Computed values

Within PBEsol on r2SCAN+rVV10 geometries, an unsupported (100) nanosheet comprising 6 cationic layers of orthorhombic Pca21-HfO₂ (polar axis c, 1×2 cell, bare, doped with 1 Ti for Hf per 51 Å² cell, dopants in the outermost cation layer) (remark: the same calculation in r2SCAN+rVV10 missed its lab check; the doped film is only metastable with the dopants in the middle) is found to have a segregation energy from the film's middle (negative if favorable) of -0.916 eV per Ti.